Computed values

Ba6Ga5O (space group R-3c), neutral Ba vacancy, 24-atom cell by HISS (remark: doubtful: the average over energy may be far from the value at the Fermi level itself, and can even change the other way) => density of states within about 0.4 eV of the Fermi energy 0.368 states/eV per atom